Computed values

compound & symmetry & case & theory & remark & highest phonon wavenumber at q = 0 (without LO–TO splitting) [1/cm] \\
\hline
cadmium metastannate & R32, rhombohedral & on the lattice of ZnSnO3 & DFT-PBEsol & without LO-TO splitting & 739 \\
AlCaIrZr & F$\bar{4}$3m, cubic & - & WC & without LO-TO splitting & 303 \\
Hg2Zn2S3Te & R3m & - & SevenNet-l3i5 (machine-learned potential) & without LO-TO splitting & 313 \\
C3H5AuFAs & P21/m & - & r2SCAN+D3(BJ) & without LO-TO splitting & 3207 \\
Cs3KF4 & R3m & - & SevenNet-l3i5 (machine-learned potential) & without LO-TO splitting & 148 \\
alpha-krypton(II) fluoride & I4/mmm, tetragonal & at 4 GPa & HSE06+D3 & without LO-TO splitting & 536 \\
Ti3Te & Pm-3n & - & PET-MAD-S 1.6 (machine-learned potential) & without LO-TO splitting & 304 \\
Pt$_{3}$Re & P6$_{3}$/mmc, hexagonal & - & DFT-PBEsol & without LO-TO splitting & 187 \\
HgIr$_{7}$ & Fm$\bar{3}$m, cubic & - & DFT-PBEsol & without LO-TO splitting & 214 \\
Al$_{6}$TaW & C2/m, monoclinic & - & MACE-MPA-0 (machine-learned potential) & without LO-TO splitting & 369 \\
As$_{7}$In$_{8}$Sb & P$\bar{4}$m2, tetragonal & - & DFT-PBEsol & without LO-TO splitting & 217 \\
CaO$_{3}$P & R$\bar{3}$, rhombohedral & - & SevenNet-l3i5+D3(BJ) (machine-learned potential) & without LO-TO splitting & 711 \\
BeCd$_{3}$Se$_{6}$Sn$_{2}$ & P3m1, trigonal & - & PET-MAD-S 1.6 (machine-learned potential) & without LO-TO splitting & 433 \\
NaYZn2Ga2 & P-3m1 & - & SevenNet-l3i5 (machine-learned potential) & without LO-TO splitting & 189 \\
PtSnTi & P6$_{3}$/mmc, hexagonal & - & PET-MAD-S 1.6 (machine-learned potential) & without LO-TO splitting & 219 \\
PSbSc$_{2}$Ti$_{2}$ & I4mm, tetragonal & - & SevenNet-l3i5 (machine-learned potential) & without LO-TO splitting & 289 \\